Calculated properties

Calculations on the gas-phase dissociation n-Si4H10⁻ → SiH3SiH2SiH2 + SiH3⁻ (parent molecule: tetrasilane) with ωB97M-V//ωB97X-D3(BJ) (remark: not checked against measurements) yield a ΔE of dissociation at 0 K of 1.88 eV.